Computed values

Formula & Space group & System & Method & Remark & Result \\
\hline
tetragonal Cu$_{2}$CaP$_{2}$ & I4/mmm, No. 139 & r2SCAN-relaxed structure & HSE06 + Boltzmann transport with a constant mean free path & the same calculation in r2SCAN missed its lab check; the mean Hall coefficient's sign depends on the scattering that is assumed & ordinary weak-field Hall coefficient at 295 K (negative if electron-like) (field along a) 3.15 ×10⁻¹⁰ m³/C; ordinary weak-field Hall coefficient at 295 K (negative if electron-like) (field along c) -21.2 ×10⁻¹⁰ m³/C; ordinary weak-field Hall coefficient at 295 K (negative if electron-like) (averaged over directions) -4.96 ×10⁻¹⁰ m³/C \\
monoclinic ordered Hf$_{0.5}$Zr$_{0.5}$O$_{2}$ & P2$_{1}$, No. 4 & substitutional In on the Zr site (In$_{Zr}$), atomically ordered alloy & r²SCAN & - & unpaired electrons (charge +1) 0.0; unpaired electrons (charge 0) 1; unpaired electrons (charge -1) 0.0 \\
a-SiO$_{2}$ with a surface OH coverage of 4.1 per nm² & - & reaction O-H* + Ru(dmbd)(CO)3 → O-Ru(CO)3(dmbd·H)* (Ru(dmbd)(CO)3 = tricarbonyl(2,3-dimethylbutadiene)ruthenium) at a full inhibitor layer of butylphosphonic acid (bound by BuPO3H2 + OH* → PC4H10O3* + H2O; 3.4 per nm²), less one molecule per cell,, 1.45 nm² supercell & r2SCAN+rVV10 & not checked against measurements; an unconfirmed saddle; one patch of a glass that a learned potential made; the slab has a lower form & transition-state energy (relative to the separated reactants) 1.12 eV; activation barrier (from the adsorbed state) 1.94 eV \\
free-standing (001) slab of polar orthorhombic (Pca21) Hf$_{0.5}$Zr$_{0.5}$O$_{2}$ with 6 cation layers & - & polar axis c, Hf and Zr in alternate planes, 1×2 cell, with 2 × (OH⁻ added on the positive face and H⁺ added on the negative face), doped with 2 La for Hf and 1 O vacancy per 53 Å² cell, dopants in the outermost cation layer at the polarization's positive face & LDA on r2SCAN+rVV10 geometries & not checked against measurements; includes a lasting rearrangement of the host & solution energy (taking up hexagonal La2O3 and giving off monoclinic HfO2) -0.785 eV per La \\
monoclinic ZrO$_{2}$($\bar{1}$11), hydroxylated (4.5 bridging OH per nm²) & - & acetic acid adsorbed, 1.33 nm² supercell & transition-state theory on r2SCAN+rVV10 & not checked against measurements; includes a rearrangement of the surface & Arrhenius activation energy of molecular desorption (250 °C) 1.50 eV; log10 of the prefactor of molecular desorption in s⁻¹ (250 °C) 17.1; log10 of the rate constant of molecular desorption in s⁻¹ (150 °C) -0.8; log10 of the rate constant of molecular desorption in s⁻¹ (250 °C) 2.6; log10 of the rate constant of molecular desorption in s⁻¹ (350 °C) 4.9; log10 of the rate constant of molecular desorption in s⁻¹ (450 °C) 6.6 \\
diamond cubic Si & Fd-3m & B on Si's site next to interstitial Cr, charge 0, spin 5/2, about C3v symmetry, nucleus: B with 4 Si at 2.07 to 2.17 Å and 1 Cr at 2.25 Å, part of the defect, 2.25 Å from the atom with the most spin & HSE & in a test radical the isotropic part was over 25% off the all-electron value & isotropic ¹¹B hyperfine coupling a -6.34 MHz; axial ¹¹B hyperfine coupling b (A∥ = a + 2b) 0.93 MHz \\
TiN & Fm-3m & free-standing 0.98 nm diameter [110] nanowire, 24 atoms per repeat, as Ti12N12, 300 K, current along the wire & RPBE on rescaled r2SCAN geometries & not checked against measurements; a lower magnetic state may have been missed; very sensitive to the Fermi level & ballistic conductance (Fermi level shifted by -0.2 eV) 3.74 G₀; ballistic conductance (Fermi level shifted by -0.1 eV) 5.82 G₀; ballistic conductance (Fermi level shifted by +0.1 eV) 5.05 G₀; ballistic conductance (Fermi level shifted by +0.2 eV) 4.17 G₀ \\
Ta in place of one Si atom 1.5 Å below the Si-terminated CoSi2(111) surface & - & - & rev-vdW-DF2 & this method missed its lab check on pure metals; the thin clean slab is slightly more stable with its upper planes slid & substitution energy (Ta taken from solid Ta, Si returned to solid Si) 0.51 eV; segregation energy (from the like site 6.1 Å deep, negative if this site is favored) 0.00 eV \\
a-InGaZnO$_{4}$ & - & Ga atom (bonded to 4 O; 3.99 Å from the defect) at interstitial H (charge -1; as H on metal; nearest metals Ga at 1.8 Å, In at 2.0 Å, Zn at 2.3 Å, Ga at 2.9 Å and In at 3.2 Å) & r²SCAN & not checked against measurements; a learned potential made the glass; usually not the lowest form at this charge; includes a lasting rearrangement of the glass; without the cell's charged background, about 0.2 eV higher per unit of positive charge; with the core hole its sign may differ & initial-state Ga 1s binding-energy shift (relative to its element's mean in the defect-free film) -0.29 eV; initial-state Ga 1s binding-energy shift (relative to the same atom without the defect) -0.11 eV \\
cleavage of the Si–Ge bond by aqueous H$_{2}$F$_{3}$⁻ in the Si(GeH$_{3}$)(OH)$_{2}$-GeH$_{3}$ cluster model of SiGe & - & 3 additional explicit water molecules, 1 M etchant, associative mechanism & ωB97M-V/SMD//B3LYP-D4 & this method missed its lab check; the change with temperature is unreliable; ωB97M-V's barriers for Ge and SiGe are far above those from measured etch rates & Gibbs energy barrier at 80 °C (largest rise from the reactants or any minimum reached first) 53.6 kJ/mol; log10 of the Eyring rate per bond in s⁻¹ (80 °C, 1 mol/L of etchant) 4.9 \\
amorphous In-Ga-Zn oxide (In:Ga:Zn = 10:1:1) & - & O atom (neighbours Ga at 1.87 Å (which has 5 O), In at 2.09 Å (6 O), In at 2.19 Å (5 O)), defect-free, quenched sample 3, 1 eV broadening, energy scale calibrated to ZnO's measured peak & r2SCAN with half a core hole & such values missed their lab check; a learned potential made the glass & onset of the O K-edge absorption (where the cross-section reaches 0.25 Mb) 531.49 eV; centroid of the O K-edge absorption (over 528 to 548 eV) 538.69 eV; peak energy of the O K-edge absorption (1st of 3 peaks) 533.4 eV; peak energy of the O K-edge absorption (2nd of 3 peaks) 535.3 eV; peak energy of the O K-edge absorption (3rd of 3 peaks) 539.2 eV \\
alpha-quartz GeO2 & P3121 & As on O's site & DD-RSH-CAM & an unsure finite-size correction; the host's gap may be too wide; this method missed its lab check & transition level above valence band (+5/+4) 2.98 eV; transition level below conduction band (+5/+4) 5.68 eV \\